formula	space group	case	functional	result
TiTa₂WN₄	#156	-	rMS-RPBEl	near-Fermi-level density of states (DOS, window half-width ≈ 0.4 eV) 0.240 states/eV per atom
HfCo₂NiSi₅	#156	Sn substituting for Si (SnSi) (site 5 of 5), site fraction 1/20	r²SCAN	near-Fermi-level density of states (DOS, window half-width ≈ 0.4 eV) 0.353 states/eV per atom
Cu₃SbTe₄	#31	-	LDA	near-Fermi-level density of states (DOS, window half-width ≈ 0.4 eV) 0.443 states/eV per atom
InFeF3	Pm-3m	Cr substituting for Fe, 1 in 7	GGA-PBEsol	near-Fermi-level density of states (DOS, window half-width ≈ 0.4 eV) 0.636 states/eV per atom; spin polarization ratio near the Fermi energy -81.29 %; net spin magnetic moment per cell 26.05 Bohr magnetons; maximum local spin moment 3.386 Bohr magnetons
Ta₅Cu₄Ge₄	#2	-	r2SCAN-L	near-Fermi-level density of states (DOS, window half-width ≈ 0.4 eV) 0.295 states/eV per atom
tetragonal Fe₂B	#140	Ge substituting for Fe (GeFe), site fraction 1/16	EV93	near-Fermi-level density of states (DOS, window half-width ≈ 0.4 eV) 0.649 states/eV per atom; spin polarization ratio near the Fermi energy -35.49 %; net spin magnetic moment per cell 29.97 Bohr magnetons; maximum local spin moment 2.252 Bohr magnetons
BaPd₂PSb	#139	neutral Ba monovacancy (VBa), 30-site supercell	BLYP	near-Fermi-level density of states (DOS, window half-width ≈ 0.4 eV) 0.461 states/eV per atom
Sn₃Ge₅	#215	C substituting for Sn (CSn), x_C = 16.7%	GGA-PBEsol	near-Fermi-level density of states (DOS, window half-width ≈ 0.4 eV) 0.236 states/eV per atom
PdCoGe	#129	-	GGA-PBEsol	near-Fermi-level density of states (DOS, window half-width ≈ 0.4 eV) 0.950 states/eV per atom; spin polarization ratio near the Fermi energy -38.90 %; maximum local spin moment 0.458 Bohr magnetons
Hf₆O	#162	neutral interstitial N atom (Nᵢ), 28-site supercell	r²SCAN	near-Fermi-level density of states (DOS, window half-width ≈ 0.4 eV) 0.537 states/eV per atom
HfMn₄Ga	#216	-	r2SCAN+rVV10	near-Fermi-level density of states (DOS, window half-width ≈ 0.4 eV) 1.044 states/eV per atom; spin polarization ratio near the Fermi energy 0.08 %; maximum local spin moment 2.221 Bohr magnetons
Ta3MoVSe10	R3m	-	LDA	near-Fermi-level density of states (DOS, window half-width ≈ 0.4 eV) 0.539 states/eV per atom; spin polarization ratio near the Fermi energy -2.97 %; maximum local spin moment 0.821 Bohr magnetons
Fe4Co3Ni9	P-4m2	-	PBEsol+SOC	near-Fermi-level density of states (DOS, window half-width ≈ 0.4 eV) 0.854 states/eV per atom; maximum local spin moment 2.850 Bohr magnetons; maximum absolute site-resolved orbital moment m_orb 0.070 Bohr magnetons
ZrTa2AlC2	P63/mmc	Nb substituting for Zr, 1 in 8	LDA	near-Fermi-level density of states (DOS, window half-width ≈ 0.4 eV) 0.294 states/eV per atom
TiNbGe	P-62m	-	GGA-PBEsol	near-Fermi-level density of states (DOS, window half-width ≈ 0.4 eV) 0.780 states/eV per atom
Ca₂Pt₃PdGe₄	#115	neutral Ge monovacancy (VGe) (site 1 of 3), 30-site supercell	r2SCAN+D3(BJ)+SOC	near-Fermi-level density of states (DOS, window half-width ≈ 0.4 eV) 0.487 states/eV per atom